Calculated properties

Within HSE06@PBE, GeSi2N4 (Cc, monoclinic) is found to have a computed bandgap energy of 4.7 eV.
LiPF6 (lithium hexafluorophosphate) (R-3, rhombohedral) (+3% biaxial strain in the (0001) plane) was studied in PBE (remark: without LO-TO splitting), where its highest optical phonon frequency at Γ equals 769 cm^-1.
GeSi2 (C2/m, monoclinic) (+1.5% uniaxial strain along [100]) was studied in Tersoff (force field), where its volume equals 21 Å³ per atom.
Within rev-vdW-DF2, WSSe (P-3m1, trigonal) (P-3m1 order with 15% unlike pairs) is found to have a volume of 19 Å³ per atom.